TASK on r2SCAN geometries predicts that cubic BN (F-43m) with C on 6.25% of the N sites (5.3×10²¹ cm⁻³) (periodic array of neutral dopants, at the undoped r2SCAN lattice, no spin-orbit coupling) (remark: not checked against measurements) has a hole–dopant scattering potential (rms matrix element × cell volume) for states 1.23 Å⁻¹ apart and 0.47 eV from the band edge of 81 eV Å³.
r²SCAN predicts that 4H-SiC (P63mc) with Cd on 2.78% of the C sites (1.3×10²¹ cm⁻³) (periodic array of neutral dopants, site beside 4 Si (hexagonal), at the undoped r2SCAN lattice, site symmetry 3m, no spin-orbit coupling) (remark: not checked against measurements; another form is close in energy, and other methods may prefer it) has a hole–dopant scattering potential (rms matrix element × cell volume) for states 0.79 Å⁻¹ apart and 0.27 eV from the band edge of 68 eV Å³.
HSE06 on r2SCAN geometries predicts that AlSb:Mg (F-43m, [Mg] = 1.1×10²¹ cm⁻³, 6.25% of the Al sublattice) (neutral dopants in a periodic supercell, lattice constants fixed at the undoped r2SCAN+rVV10 values, without SOC) (remark: not checked against measurements) has a hole–dopant scattering potential (rms matrix element × cell volume) for states 0.72 Å⁻¹ apart and 0.22 eV from the band edge of 81 eV Å³.
TASK on r2SCAN geometries predicts that ZnTe:Na (F-43m, [Na] = 1.1×10²¹ cm⁻³, 6.25% of the Zn sublattice) (neutral dopants in a periodic supercell, lattice constants fixed at the undoped r2SCAN+rVV10 values, without SOC) (remark: not checked against measurements) has a hole–dopant scattering potential (rms matrix element × cell volume) for states 0.73 Å⁻¹ apart and 0.23 eV from the band edge of 64 eV Å³.